Simulation summary

Ba₄Fe₃MoO₁₂ (space group P4/mmm) by r2SCAN+U → calculated energy gap 0.38 eV
NbMo₂B₄ (space group Immm) by r2SCAN meta-GGA → calculated energy gap 0.00 eV
Mg2CoI6 (space group P-31m) by HSE06 hybrid DFT → calculated energy gap 2.93 eV
Co₃SnGe₂ (space group P6/mmm) by r2SCAN meta-GGA → calculated energy gap 0.00 eV